Simulation summary

crystal; symmetry; system; theory; remark; result
La2Rh3Sn5; Ibam; (010)-oriented surface, terminated by Sn over LaRh; r²SCAN; -; directionally averaged tensile surface stress 1.6 N/m
4H-silicon carbide; P63mc; complex of a silicon vacancy defect and phosphorus substituting for silicon (Vac_Si–P_Si); r²SCAN; "P_Si–v_Si(+1) can rearrange into a lower defect; P_Si–v_Si can rearrange into a lower defect"; (+/0) charge transition level above the VBM 0.44 eV
arsenopyrite-type rhodium diphosphide; P21/c; sulfur substituting for phosphorus (S_P), 4e Wyckoff site, (x, y, z) = (0.34, 0.62, 0.13); HSE06; further charges may be stable; "(+/0) charge transition level above the VBM 0.78 eV; (+/0) charge transition level below the CBM 0.04 eV"
RbYbO2; R-3m; (10-14)-oriented surface, terminated by O over RbYb; r²SCAN; -; directionally averaged tensile surface stress 1.2 N/m
cubic gallium(III) phosphide; -; complex of silicon substituting for gallium and silicon substituting for gallium (Si_Ga–Si_Ga); HSE06; -; "pair binding energy for Si_Ga^{+} + Si_Ga^{+} -> (Si_Ga–Si_Ga)^{2+} (energy released on pairing) -0.37 eV; pair binding energy for Si_Ga^{+} + Si_Ga^{+} + e⁻ -> (Si_Ga–Si_Ga)^{+} (energy released on pairing) 0.13 eV; pair binding energy for Si_Ga^{+} + Si_Ga^{+} + 2 e⁻ -> (Si_Ga–Si_Ga)^{0} (energy released on pairing) 0.38 eV"
BaGa2O3S; Imm2; (100)-oriented surface, terminated by Ba2O2 over Ga2S and, on the other side, terminated by Ga2S over 2 O; r²SCAN; -; "average surface energy of the two slab faces 0.91 J m⁻²; energy of occupied surface states above the valence band maximum 0.31 eV; energy of the lowest unoccupied surface state below the CBM 0.15 eV; mean tensile surface stress τ (in-plane average) 0.6 N/m"
platinum tetrafluoride; Fdd2; interstitial hydrogen atom (H_i); r2SCAN with HSE06 band edges; -; "zero-phonon line (ZPL) for electron capture at q = +1 1.74 eV; lattice reorganization energy λ (e⁻ capture, initial q = +1) 0.51 eV; emission peak energy for radiative electron capture in charge state +1 1.23 eV; FWHM at 300 K of the luminescence from electron capture by a centre of charge +1 0.42 eV"
V0.222Cr0.778Si2; P6222; randomly mixed alloy; r²SCAN; -; "average V–Si nearest-neighbor distance 2.52 Å; average Cr–Si nearest-neighbor distance 2.51 Å"
BiInS2; R-3m; (0001)-oriented surface, terminated by Bi over S; r2SCAN+rVV10; -; WF 3.00 eV
åkermanite-type Ba2CoGe2O7; -; -; r2SCAN+U; -; "closest Ge–O contact distance 1.72 Å; closest Co–O contact distance 1.98 Å; closest Ba–O contact distance 2.68 Å"
BaMn2O3; Immm; (011)-oriented surface, terminated by half a layer of Ba over O, from the bulk band edges; r2SCAN+U; -; electron affinity (EA) 0.48 eV
BeZnSi2As4; I-4; (110) surface, ending in ZnSiAs2 over BeSiAs2, from the bulk band edges; HSE06; -; valence band maximum below the vacuum level 5.46 eV
EuAuIn2; Cmcm; (010) surface, ending in Eu over 2 In; r²SCAN; -; WF 3.00 eV
FeAl3; P42/mnm; Al vacancy, site 4c at 0 0.5 0; r2SCAN with HSE06 band edges; further charges may be stable; number of unpaired electrons in the -2 charge state 1
Sc2(HPO3)3; P63/m; (10-11) surface, ending in H over O and ScPO2, from the bulk band edges; r²SCAN; -; valence band maximum below the vacuum level 7.73 eV
SrLa2O4; Fd-3m; interstitial hydrogen atom (H_i); DD-RSH-CAM; -; "(+/-) charge transition level above the VBM 4.84 eV; (+/-) charge transition level below the CBM 1.75 eV"